Simulation summary

SnGe$_{4}$SeTe$_{4}$ (11$\bar{2}$0) surface [R3m, rhombohedral], 6.3 Å thick layer by TPSS (remark: doubtful: it includes the strain energy of another functional's geometry) => surface energy 0.3 J/m²
indium monoiodide (0 1 0) surface [Cmcm, orthorhombic], 12.4 Å thick layer by LDA => surface energy 0.2 J/m²
SrPtAs [P63/mmc], (11-20) surface, 6.4 Å film by PET-OMat-S (machine-learned potential) => surface energy 0.8 J/m²
TiGe$_{2}$O$_{6}$ (0 0 1) surface [C2, monoclinic], 17.6 Å thick layer by PET-OMAD-S+D3(BJ) (machine-learned potential) => surface energy 0.8 J/m²